{"formula": "O₂Ge≡Ge• centre near the GeO2/Ge(001) interface, model 2", "case": "1.1 Å into the amorphous GeO2 from interface 1, total charge 0, reaction: Ge• + HF → Ge-F + H", "xc": "r²SCAN", "remark": "one path at one site in one model; an end point may not be fully relaxed; not checked against measurements", "FS energy referenced to the separated reactants, neutral dangling bond and gas-phase HF [eV]": 0.80, "reaction energy referenced to isolated reactants, with the products fully separated [eV]": 0.89}
{"formula": "a Si dangling bond (backed by three C) near the interface of nitrided SiO2 on the polar faces of 4H-SiC", "case": "0.7 Å into the 4H-SiC from interface 1, the Si face, (0001), of 4H-SiC against nitrided SiO2, total charge 0, reaction: Si• + HF → Si-F + H", "xc": "r²SCAN", "remark": "one path at one site in one model; the products have a lower arrangement; not checked against measurements", "FS energy referenced to the separated reactants, neutral dangling bond and gas-phase HF [eV]": -0.14}
{"formula": "a Ga dangling bond (backed by three N) near the interface of SiO2 on the polar faces of Al0.25Ga0.75N", "case": "0.6 Å into the Al0.25Ga0.75N from interface 1, the metal face, (0001), of Al0.25Ga0.75N against SiO2, total charge 0, reaction: Ga• + HF → Ga-F + H", "xc": "r²SCAN", "remark": "one path at one site in one model; the released atom ends up bonded, not free; an end point may not be fully relaxed; the path dips below its end; not checked against measurements", "FS energy referenced to the separated reactants, neutral dangling bond and gas-phase HF [eV]": -1.71}
{"formula": "near-interface trivalent germanium (two Ge back bonds, one O back bond), SiO2 on Ge(001)", "case": "0.6 Å into the Ge from interface 1, total charge 0, reaction: Ge• + HF → Ge-F + H", "xc": "HISS", "remark": "one path at one site in one model; the released atom ends up bonded, not free; not checked against measurements", "FS energy referenced to the separated reactants, neutral dangling bond and gas-phase HF [eV]": 0.44, "reaction energy referenced to isolated reactants, with the products fully separated [eV]": 0.93}